Computed values

| Compound | System | Functional | Remark | Result |
|---|---|---|---|---|
| gallium zinc oxide (amorphous, 5 Ga per 1 Zn) | Zn atom (bonded to 5 O; to 4 O without the defect; 2.72 Å from the defect) at interstitial H (charge -1; as a hydroxyl; nearest metals Ga at 2.6 Å, Zn at 2.7 Å, Ga at 3.1 Å, Ga at 3.2 Å and Ga at 3.3 Å) | r2SCAN | not checked against measurements; a learned potential made the glass; metals trap two of the electrons, and in HSE06 such forms are almost never as stable as charge +1; includes a lasting rearrangement of the glass; without the cell's charged background, about 0.2 eV higher per unit of positive charge; with the core hole its sign may differ | ΔE_B(Zn 1s, initial state) with respect to the pristine-film Zn average -0.33 eV; initial-state Zn 1s core-level binding energy shift relative to the same atom in the defect-free structure -0.30 eV |
| elementary step C2H5* → C2H4* + H* at the Al/Co-terminated (110) surface of CoAl | - | harmonic transition-state theory on RPBE//rev-vdW-DF2 | - | lg(k_fwd/s⁻¹) at 200 °C 9.7; lg(k_fwd/s⁻¹) at 300 °C 10.1; lg(k_fwd/s⁻¹) at 400 °C 10.4; base-10 logarithm of the per-site reverse rate constant in s⁻¹ at 300 °C and unit coverages 5.1 |